Al2 As1 Ga4 Sb5 in C2, no. 5 was studied in MACE-MPA-0 (machine-learned potential), where its average volume per atom equals 29 Å^3/atom.
CeNi2P2 in I4/mmm (+0.8% biaxial strain in the (100) plane) was studied in r²SCAN, where its average volume per atom equals 15 Å^3/atom.